Task: estimate the TM result for Sr3Ta2HfO9 (P-3m1).
Answer: V/N 13 Å^3/atom